First-principles data

Crystal	Symmetry	Case	Theory	r2SCAN superconducting transition temperature from isotropic Eliashberg theory including any spin-orbit correction [K]
NiZnAl4	P4/mmm, tetragonal	spin-orbit: if heavy	isotropic Eliashberg theory in r2SCAN	0.0
ZrMo2B2	P4/mbm	spin-orbit: if heavy	isotropic Eliashberg theory in r2SCAN	0.0